Task: estimate the DFT-PBEsol result for CrMoN2 in Cm (under biaxial strain of +1.2% in the (100) plane).
Answer: cell volume per atom 9 Å3/atom